Computed values

Crystal; Case; Method; Substitution energy E_sub [eV]
beta-zirconium(IV) molybdate; Ta_Zr, substitution level 1/4; GGA-PBEsol; 2.4